{"compound": "atomic O on O-precovered Rh(211) (7.9 O/nm²)", "system": "periodic surface cell of 1.78 square nanometres", "method": "r2SCAN+rVV10//rev-vdW-DF2", "remark": "the same calculation in rev-vdW-DF2 missed its lab check on clean surfaces; the layer rearranges into a higher form than its reference, and a lower one may exist; the slab's lower magnetic state isn't used", "formation energy (reference species: H2O(g), H2(g)) [eV]": 0.94}
{"compound": "near-interface O interstitial in the o-Hf0.5Zr0.5O2(100)/a-SiO2 stack", "system": "0.2 Å into the orthorhombic Hf0.5Zr0.5O2 from interface 1, bonded to 1 Hf + 2 Zr at charge +1, bonded to 1 Hf + 2 Zr at charge -2, Fermi level at the VBM of orthorhombic Hf0.5Zr0.5O2, against O2 molecules", "method": "DFT (r2SCAN)", "remark": "one site in one model; the defect moves or rebonds away from this site; not checked against measurements", "E^f (q = +1) [eV]": -0.09, "E^f (q = 0) [eV]": 0.88, "E^f (q = -1) [eV]": 2.64, "E^f (q = -2) [eV]": 3.16}
{"compound": "SiI2OCH3 adsorbed on Si-terminated NbSi2(10-12) precovered with 11.7 O per nm²", "system": "periodic surface cell of 1.53 square nanometres", "method": "RPBE//rev-vdW-DF2", "remark": "the same calculation in rev-vdW-DF2 missed its lab check on clean surfaces; the surface itself rearranges; the layer rearranges into a lower form than its reference; may include a further rebuilding of the surface", "formation energy w.r.t. CH4(g), H2O(g), SiH4(g), HI(g) and H2(g) [eV]": -1.08}
{"compound": "atomic H adsorbed on Si-terminated tetragonal WSi2(112) precovered with 9.6 CO per nm²", "system": "1.24 nm² cell", "method": "r2SCAN+rVV10//rev-vdW-DF2", "remark": "the same calculation in rev-vdW-DF2 missed its lab check on clean surfaces; the surface itself rearranges; the layer rearranges into a lower form than its reference; the search may have missed a lower arrangement of the layer; may include a further rebuilding of the surface; the layer is metastable", "formation energy E_f with respect to gaseous H2 [eV]": 2.00, "change in adsorbate binding energy from the clean surface (positive = weakened, negative = strengthened) [eV]": 2.69}
{"compound": "interstitial F in amorphous In-Ga oxide (In:Ga = 1:2)", "system": "at a site where it rests at charge -1 as a fluoride ion, with F bonded to Ga at 1.98 Å, In at 2.17 Å, In at 2.29 Å, Fermi level at the conduction band minimum, against ½F2", "method": "DD-PBE0", "remark": "a learned potential made the glass; not checked against measurements; one site in one model; includes a lasting rearrangement of the glass", "defect formation energy E^f[X^q] for q = -1 [eV]": -3.49}
{"compound": "cubic ScAl", "space_group": "Pm-3m", "system": "neutral V_{Sc}", "method": "RPBE on r2SCAN geometries", "remark": "not checked against measurements", "formation energy relative to bulk Sc [eV]": 1.04}
{"compound": "H(ads) on Mo3Si(110) (Si termination, N(CH3)2 precoverage 3.7 nm⁻²)", "system": "periodic surface cell of 1.35 square nanometres", "method": "r2SCAN+rVV10//rev-vdW-DF2", "remark": "the same calculation in rev-vdW-DF2 missed its lab check on clean surfaces; the search may have missed a lower arrangement of the layer", "formation energy E_f with respect to gaseous H2 [eV]": -0.18, "change in adsorbate binding energy from the clean surface (positive = weakened, negative = strengthened) [eV]": -0.04}
{"compound": "interstitial carbon close to the interface of SiO2 with the (1-100) face of 4H-SiC", "system": "1.0 Å into the amorphous SiO2 from interface 2, bonded to 1 C + 3 Si at charge +2, bonded to 1 C + 2 Si at charge -2, Fermi level at the VBM of 4H-SiC, against graphite", "method": "DFT (r2SCAN)", "remark": "one site in one model; not converged with the cell's size; its depth differs with its charge; not checked against measurements", "E^f (q = -2) [eV]": 7.76}
{"compound": "interstitial O at the interface between SiO2 and Si0.5Ge0.5(001) strained to the Si lattice", "system": "0.9 Å into the Si0.5Ge0.5 from interface 2, bonded to 2 Si at charge 0, bonded to 2 Si at charge -2, Fermi level at the VBM of Si0.5Ge0.5, against O2 molecules", "method": "hybrid DFT (HSE06)", "remark": "one site in one model; its depth differs with its charge; not checked against measurements", "E^f (q = -2) [eV]": 0.92}
{"compound": "single H₂O (molecular or dissociated into 2 OH) in a-GaZnO (Ga:Zn = 1:2)", "system": "at a site beside a void where it rests at charge 0 as two hydroxyls, with O bonded to Zn at 1.98 Å, Zn at 2.00 Å, Zn at 2.11 Å, and O bonded to Zn at 1.89 Å, Zn at 1.94 Å, Zn at 2.22 Å, Fermi level at the conduction band minimum, against water vapour", "method": "HISS", "remark": "a learned potential made the glass; not checked against measurements, and a related check on crystals missed; without dispersion; one site in one model", "defect formation energy E^f[X^q] for q = 0 [eV]": -1.37}
{"compound": "Hf(CH3O)(MeCp)2(NH3) adsorbed on Hf/N-terminated HfN(100)", "method": "rev-vdW-DF2", "remark": "this method missed its lab check", "formation energy relative to Hf(s), CH4(g), H2O(g), NH3(g) and H2(g) [eV]": 8.52}
{"compound": "SiBrN(CH3)2 adsorbed on the Si-terminated Mo5Si3(110) surface", "method": "r2SCAN+rVV10//rev-vdW-DF2", "remark": "the same calculation in rev-vdW-DF2 missed its lab check", "formation energy w.r.t. CH4(g), NH3(g), SiH4(g), HBr(g) and H2(g) [eV]": -0.41}
{"compound": "interstitial H in amorphous In-Sn-O with an In/Sn atomic ratio of 9/1", "system": "averaged over sites, Fermi level at E_C, chemical potential from ½H2", "method": "HISS", "remark": "a learned potential made the glass; not checked against measurements", "defect formation energy E^f[X^q] for q = +1 [eV]": -0.91, "defect formation energy ΔE_f(q = -1) with q = -1 limited to hydride geometries [eV]": 1.35}
{"compound": "SiH3SiH2SiH2/iPr-amd-covered CoSi2(111) (Si-terminated, 1.3 iPr-amd/nm²)", "system": "1.49 nm² cell, iPr-amd: N,N'-diisopropylacetamidinate", "method": "RPBE//rev-vdW-DF2", "remark": "the same calculation in rev-vdW-DF2 missed its lab check on clean surfaces", "formation energy (reference species: SiH4(g), H2(g)) [eV]": 1.12}
{"compound": "single H substituting for one O in amorphous Sn–Zn oxide of composition Sn:Zn = 1:2", "system": "mean across sites, E_F at CBM, reservoirs ½O2 and ½H2", "method": "HSE06 (relaxed in HSE06)", "remark": "a learned potential made the glass; not checked against measurements; some of its traps are shallow in r2SCAN, and may ionise in a larger cell", "defect formation energy E^f[X^q] for q = -1 [eV]": 4.14}
{"compound": "a Ge vacancy near the interface of SiO2 on Si0.75Ge0.25(110) strained to Si", "system": "4.8 Å into the Si0.75Ge0.25 from interface 1, at a site bonded to 1 Ge + 3 Si, Fermi level at the VBM of Si0.75Ge0.25, against Ge", "method": "hybrid DFT (HSE06)", "remark": "one site in one model; a nearby site is lower; a lower state of another sort isn't counted; not checked against measurements", "E^f (q = 0) [eV]": 3.44}
{"compound": "O interstitial at the a-SiO2/a-InGaZnO4 interface, structural model 2", "system": "0.4 Å from interface 2 on the amorphous SiO2 side, bonded to 2 O when charged +2 and to 1 Si + 2 Zn when charged -2, E_F at the valence-band top of amorphous InGaZnO4, relative to molecular O2", "method": "DFT (r2SCAN)", "remark": "one site in one model; includes a wider rearrangement of the stack; not checked against measurements", "E^f (q = -1) [eV]": 1.84}
{"compound": "SiHCl2 adsorbed on Ni/Si-terminated NiSi(111) precovered with 6.9 Cl per nm²", "system": "1.16 nm² cell", "method": "optB88-vdW//rev-vdW-DF2", "remark": "the same calculation in rev-vdW-DF2 missed its lab check on clean surfaces", "formation energy E_f with respect to gaseous HCl, SiH4 and H2 [eV]": -1.82, "change in adsorbate binding energy from the clean surface (positive = weakened, negative = strengthened) [eV]": 0.93}
{"compound": "Ga vacancy near the SiO2 interface on both polar faces of GaN", "system": "3.9 Å into the GaN from interface 2, the N face, (000-1), of GaN against SiO2, at a site bonded to 4 N, Fermi level at the VBM of GaN, against α-Ga", "method": "hybrid DFT (HSE06)", "remark": "one site in one model; a hybrid's energy for a metal is a doubtful reference; not checked against measurements", "E^f (q = 0) [eV]": 7.76, "E^f (q = -1) [eV]": 9.07, "E^f (q = -2) [eV]": 10.84}
{"compound": "interstitial O near the interfaces of the HfO2/SiO2/Si(001) structure", "system": "2.7 Å into the amorphous SiO2 from interface 2, the first interface of SiO2 with HfO2, bonded to 2 Si at charge -1, bonded to 2 Si at charge -2, Fermi level at the VBM of Si, against O2 molecules", "method": "HISS", "remark": "one site in one model; its rebonding leaves an atom further out short of a bond; not converged with the cell's size; not checked against measurements", "E^f (q = -1) [eV]": -2.63, "E^f (q = -2) [eV]": -1.44}
{"compound": "interstitial O near the interface of Al2O3 on GaN(0001)", "system": "0.0 Å into the GaN from interface 2, the N face, (000-1), of GaN against Al2O3, bonded to 3 Ga at charge +2, bonded to 3 Al at charge -2, Fermi level at the VBM of GaN, against O2 molecules", "method": "hybrid DFT (HSE06)", "remark": "one site in one model; its depth differs with its charge; not checked against measurements", "E^f (q = -2) [eV]": 4.08}
{"compound": "AlH(CH3) adsorbed on Al-terminated RuAl(100) precovered with 1.9 chd per nm²", "system": "1.61 nm² cell, chd: 1,3-cyclohexadiene", "method": "RPBE//rev-vdW-DF2", "remark": "the same calculation in rev-vdW-DF2 missed its lab check on clean surfaces", "formation energy relative to Al(s) and CH4(g) [eV]": 0.54}
{"compound": "gallium substituting for hafnium near the interface of amorphous HfO2 on amorphous InGaZn4O7", "system": "1.0 Å into the amorphous HfO2 from interface 1, at a site bonded to 7 O, Fermi level at the VBM of amorphous InGaZn4O7, against α-Ga and hcp Hf", "method": "HISS", "remark": "one site in one model; a hybrid's energy for a metal is a doubtful reference; not checked against measurements", "E^f (q = 0) [eV]": 8.25, "E^f (q = -1) [eV]": 9.17}
{"compound": "NH2 adsorbed on Mo(110) with a precoverage of 1.8 CH2CHCHCH2 nm⁻²", "system": "periodic surface cell of 1.12 square nanometres", "method": "optB88-vdW//rev-vdW-DF2", "remark": "the same calculation in rev-vdW-DF2 missed its lab check on clean surfaces; the layer has a lower arrangement that the search missed", "formation energy (reference species: NH3(g), H2(g)) [eV]": -1.28, "change in adsorbate binding energy from the clean surface (positive = weakened, negative = strengthened) [eV]": -0.01}